{"compound": "monoclinic HgAg₂GeSeS₃", "space_group": "Cm", "method": "r2SCAN", "formation energy [eV atom⁻¹]": -0.28}
{"compound": "LaY3O6", "space_group": "Ia-3", "method": "PBEsol", "formation energy [eV atom⁻¹]": -3.58}
{"compound": "rhombohedral SrNi₄O₈ (strontium nickel oxide)", "space_group": "R-3m", "method": "r2SCANh", "formation energy [eV atom⁻¹]": -1.41}
{"compound": "tetragonal BaNi₂Sn₂ intermetallic", "space_group": "P4/nmm", "method": "r2SCAN", "formation energy [eV atom⁻¹]": -0.36}
{"compound": "TlHg3Se2", "space_group": "C2/m", "method": "r2SCAN+rVV10", "formation energy [eV atom⁻¹]": -0.20}
{"compound": "rhombohedral Ti₂In₂N (titanium indium nitride)", "space_group": "R-3m", "method": "r2SCAN+rVV10", "formation energy [eV atom⁻¹]": -0.97}
{"compound": "triclinic MoRh₇Se₃₆Cl₂₄", "space_group": "P1", "method": "r2SCAN+rVV10", "formation energy [eV atom⁻¹]": -0.48}
{"compound": "tetragonal HfTiN₂ (hafnium titanium nitride)", "space_group": "P4/mmm", "method": "r2SCAN+rVV10", "formation energy [eV atom⁻¹]": -1.99}
{"compound": "cubic ThNiSn intermetallic", "space_group": "F-43m", "method": "r2SCAN+rVV10", "formation energy [eV atom⁻¹]": -0.73}
{"compound": "ZnCoAl4O8", "space_group": "F-43m", "method": "r2SCAN+U", "formation energy [eV atom⁻¹]": -2.91}
{"compound": "monoclinic Sr₂RuTaO₆ (strontium ruthenium tantalum oxide)", "space_group": "C2/m", "method": "r2SCAN", "formation energy [eV atom⁻¹]": -2.75}
{"compound": "triclinic Ga₂₀La₁₂O₄₇S", "space_group": "P1", "method": "HSE06", "formation energy [eV atom⁻¹]": -2.56}
{"compound": "orthorhombic Ac₂S₃ (actinium sulfide)", "space_group": "Pnma", "method": "r2SCAN", "formation energy [eV atom⁻¹]": -2.54}
{"compound": "monoclinic HfTi₂O₆ (hafnium titanium oxide)", "space_group": "C2/m", "method": "r2SCAN+rVV10", "formation energy [eV atom⁻¹]": -3.47}
{"compound": "orthorhombic Sc₄AsS₂", "space_group": "Cmcm", "method": "r2SCAN", "formation energy [eV atom⁻¹]": -1.68}
{"compound": "orthorhombic IrSiTe", "space_group": "Pbca", "method": "r2SCAN", "formation energy [eV atom⁻¹]": -0.55}
{"compound": "tetragonal HgBeSi₂P₄", "space_group": "I-4", "method": "r2SCAN", "formation energy [eV atom⁻¹]": -0.25}
{"compound": "cubic Pd₂Si (palladium silicide)", "space_group": "Fm-3m", "method": "r2SCAN", "formation energy [eV atom⁻¹]": -0.62, "experimental value": "Pd2Si (P-62m): formation enthalpy = -240 kJ/mol (298 K)"}
{"compound": "stannite Cu2CdSiTe4", "space_group": "I-42m", "method": "optB86b-vdW", "formation energy [eV atom⁻¹]": -0.12}
{"compound": "monoclinic ScHf₃S₆ (scandium hafnium sulfide)", "space_group": "C2/m", "method": "r2SCAN+rVV10", "formation energy [eV atom⁻¹]": -1.89}
{"compound": "orthorhombic Hg₂TeS", "space_group": "Pna2₁", "method": "r2SCAN+rVV10", "formation energy [eV atom⁻¹]": -0.17}
{"compound": "cubic K₃Pt₄In₄ intermetallic", "space_group": "I-43m", "method": "r2SCAN", "formation energy [eV atom⁻¹]": -0.46}
{"compound": "rhombohedral Sr₂₄Ca₇CdO₃₂ (strontium calcium cadmium oxide)", "space_group": "R3m", "system": "spin polarisation off", "method": "PBE0", "formation energy [eV atom⁻¹]": -2.75}
{"compound": "orthorhombic Ca₇SnN₆ (calcium tin nitride)", "space_group": "Ibam", "method": "HSE06", "formation energy [eV atom⁻¹]": -0.68}
{"compound": "Mg3Hg12WS16", "space_group": "I-43m", "method": "r2SCAN+rVV10", "formation energy [eV atom⁻¹]": -0.40}
{"compound": "monoclinic HfV₂O₆ (hafnium vanadium oxide)", "space_group": "C2/m", "method": "r2SCAN+U", "formation energy [eV atom⁻¹]": -2.89}
{"compound": "orthorhombic SrHf₄N₆ (strontium hafnium nitride)", "space_group": "Cmcm", "method": "r2SCAN", "formation energy [eV atom⁻¹]": -1.82}
{"compound": "tetragonal CdCrO₄ (cadmium chromium oxide)", "space_group": "I4₁/a", "method": "r2SCAN", "formation energy [eV atom⁻¹]": -1.68}
{"compound": "CaIrB", "space_group": "Cmce", "method": "r2SCAN", "formation energy [eV atom⁻¹]": -0.64}
{"compound": "hexagonal LiBaSb (lithium barium antimonide)", "space_group": "P6₃/mmc", "method": "r2SCAN", "formation energy [eV atom⁻¹]": -1.15}
{"compound": "monoclinic La₃Mg₇Sn₄ intermetallic", "space_group": "C2/m", "method": "r2SCAN+rVV10", "formation energy [eV atom⁻¹]": -0.53}
{"compound": "PbZrO3", "space_group": "I4/m", "method": "HSEsol", "formation energy [eV atom⁻¹]": -2.54}